Computed values

Calculations on the (100) surface of Al$_2$Si$_2$O$_7$ (space group No. 14) with band alignment in G0W0 (on r2SCAN's bands) yield an ionisation energy by G0W0 of 11.17 eV and an electron affinity by G0W0 at the most stable face of 2.39 eV. Calculations on Na$_3$Sr$_2$SbO$_6$ (space group No. 12) (start: r²SCAN) with GW (G0W0@r2SCAN) yield a theoretical band gap of 4.92 eV. With PBEsol, we obtain for the (023) surface of Nb$_4$GaC$_2$ (space group No. 63) a surface energy of 2.56 J/m². With r2SCAN+rVV10, we obtain for scheelite-type CaMoO4 (space group I41/a) a density of 4.34 g/cm³, an energy above competing phases of -207 meV/atom and a cohesive energy of 6.06 eV/atom. As measured, it has a density of 4.35 g/cm³ (tetragonal, 298 K).